## amorphous oxide with a metal composition of In:Ga:Zn = 3:1:1, O atom (bonded to 3 In and 1 Zn at 2.00 to 2.29 Å), defect-free, quenched sample 2
HSE06 on r2SCAN geometries results
remark: such values missed their lab check; a learned potential made the glass
¹⁷O quadrupole coupling constant (C_Q): -2.25 MHz

## amorphous InGaZnO4, O atom (bonded to 2 In, 1 Ga and 1 Zn; to 3 In and 1 Zn without the defect; 3.80 Å from the defect) at an O vacancy holding one H (charge -1; as H on metal; the missing O was bonded to 3 In and 1 Zn; nearest metals Zn at 1.5 Å, Zn at 1.7 Å, Zn at 1.8 Å, Zn at 2.4 Å and Zn at 3.2 Å)
HSE06 on r2SCAN geometries results
remark: such values missed their lab check; a learned potential made the glass; metals trap two of the electrons, and in HSE06 such forms are almost never as stable as charge +1; includes a lasting rearrangement of the glass
¹⁷O quadrupole coupling constant (C_Q): 2.55 MHz

## a-Ga2O3, O atom (bonded to 4 Ga at 1.94 to 2.30 Å), defect-free, quenched sample 1
r2SCAN results
remark: such values missed their lab check; a learned potential made the glass
¹⁷O quadrupole coupling constant (C_Q): -3.56 MHz
ηQ: 0.82

## amorphous oxide with a metal composition of In:Ga:Zn = 1:3:2, O atom (bonded to 1 In, 1 Ga and 1 Zn at 1.82 to 2.11 Å), defect-free, quenched sample 5
LAK on r2SCAN geometries results
remark: such values missed their lab check; a learned potential made the glass
¹⁷O quadrupole coupling constant (C_Q): 4.93 MHz